{"formula": "tetragonal Ga₄Ir₃Rh", "sg": "P4/mmm", "xc": "r²SCAN", "mean imaginary part of the interband dielectric function from 800 to 2500 nm": 23}
{"formula": "orthorhombic Ta₆Si₅", "sg": "Ibam", "xc": "r²SCAN", "mean imaginary part of the interband dielectric function from 800 to 2500 nm": 43}
{"formula": "orthorhombic InCa₂N", "sg": "Cmcm", "xc": "r²SCAN", "mean imaginary part of the interband dielectric function from 800 to 2500 nm": 19}
{"formula": "orthorhombic Zr₃GeC", "sg": "Cmcm", "xc": "r²SCAN", "mean imaginary part of the interband dielectric function from 800 to 2500 nm": 20}
{"formula": "LaNi4Sn2", "sg": "I4/mcm", "xc": "r²SCAN", "mean imaginary part of the interband dielectric function from 800 to 2500 nm": 31}
{"formula": "V4Re", "sg": "R-3m", "xc": "r²SCAN", "mean imaginary part of the interband dielectric function from 800 to 2500 nm": 44}
{"formula": "tetragonal Pt₄Pd₄Mo", "sg": "I4/mmm", "xc": "r²SCAN", "mean imaginary part of the interband dielectric function from 800 to 2500 nm": 75}
{"formula": "Y6C2Se2S", "sg": "C2/m", "xc": "r²SCAN", "mean imaginary part of the interband dielectric function from 800 to 2500 nm": 12}
{"formula": "tetragonal IrNaAs", "sg": "P4/nmm", "xc": "r²SCAN", "mean imaginary part of the interband dielectric function from 800 to 2500 nm": 8.1}
{"formula": "Ba3GaAlSi2", "sg": "Imm2", "xc": "r²SCAN", "mean imaginary part of the interband dielectric function from 800 to 2500 nm": 9.8}
{"formula": "monoclinic AgTe", "sg": "C2/m", "xc": "r2SCAN+rVV10", "mean imaginary part of the interband dielectric function from 800 to 2500 nm": 7.3}
{"formula": "monoclinic InCa₃P", "sg": "C2/m", "xc": "r2SCAN+rVV10", "mean imaginary part of the interband dielectric function from 800 to 2500 nm": 9.3}
{"formula": "rhombohedral Al₉Ca₂Sr₃", "sg": "R3̄m", "xc": "r²SCAN", "mean imaginary part of the interband dielectric function from 800 to 2500 nm": 38}
{"formula": "tetragonal RuU₂C₂", "sg": "I4/mmm", "xc": "r²SCAN", "mean imaginary part of the interband dielectric function from 800 to 2500 nm": 40}
{"formula": "tetragonal PdRu₄Hf₅", "sg": "P4/mmm", "xc": "r²SCAN", "mean imaginary part of the interband dielectric function from 800 to 2500 nm": 32}
{"formula": "tetragonal Au₇Ba₂Sb", "sg": "P4̄m2", "xc": "r²SCAN", "mean imaginary part of the interband dielectric function from 800 to 2500 nm": 33}
{"formula": "ZrNbGeC", "sg": "P-3m1", "xc": "r²SCAN", "mean imaginary part of the interband dielectric function from 800 to 2500 nm": 34}
{"formula": "orthorhombic V₂NbSi", "sg": "Cmcm", "xc": "r²SCAN", "mean imaginary part of the interband dielectric function from 800 to 2500 nm": 41}
{"formula": "tetragonal Ru₂YP₂", "sg": "I4/mmm", "xc": "r²SCAN", "mean imaginary part of the interband dielectric function from 800 to 2500 nm": 22}
{"formula": "rhombohedral Pd₃NiSb₈", "sg": "R3̄", "xc": "r²SCAN", "mean imaginary part of the interband dielectric function from 800 to 2500 nm": 42}
{"formula": "Zr₂CS MAX phase", "xc": "r²SCAN", "mean imaginary part of the interband dielectric function from 800 to 2500 nm": 34}
{"formula": "orthorhombic Al₄RuSr", "sg": "Pmma", "xc": "r²SCAN", "mean imaginary part of the interband dielectric function from 800 to 2500 nm": 18}
{"formula": "orthorhombic Cr₂ScC₂", "sg": "Fddd", "xc": "r²SCAN", "mean imaginary part of the interband dielectric function from 800 to 2500 nm": 38}
{"formula": "orthorhombic CrMo₅", "sg": "Cmmm", "xc": "r²SCAN", "mean imaginary part of the interband dielectric function from 800 to 2500 nm": 59}
{"formula": "YNiSi3", "sg": "I4mm", "xc": "r²SCAN", "mean imaginary part of the interband dielectric function from 800 to 2500 nm": 38}
{"formula": "ZrCrAs", "sg": "P-62m", "xc": "r²SCAN", "mean imaginary part of the interband dielectric function from 800 to 2500 nm": 30}
{"formula": "hexagonal Ga₃AuLa₃Ge₂", "sg": "P6̄2m", "xc": "r²SCAN", "mean imaginary part of the interband dielectric function from 800 to 2500 nm": 36}
{"formula": "tetragonal Al₄RhY₂Ge₂", "sg": "I4/mmm", "xc": "r²SCAN", "mean imaginary part of the interband dielectric function from 800 to 2500 nm": 22}
{"formula": "Tm6Ni2Sn", "sg": "Immm", "xc": "r²SCAN", "mean imaginary part of the interband dielectric function from 800 to 2500 nm": 39}
{"formula": "monoclinic Ru₂Ta₆Ti", "sg": "C2/m", "xc": "r²SCAN", "mean imaginary part of the interband dielectric function from 800 to 2500 nm": 43}
{"formula": "tetragonal PtPd₁₂Mg₃", "sg": "P4/mmm", "xc": "r²SCAN", "mean imaginary part of the interband dielectric function from 800 to 2500 nm": 52}
{"formula": "tetragonal Sn₄Ga₃MgBa₂", "sg": "P4̄m2", "xc": "r²SCAN", "mean imaginary part of the interband dielectric function from 800 to 2500 nm": 22}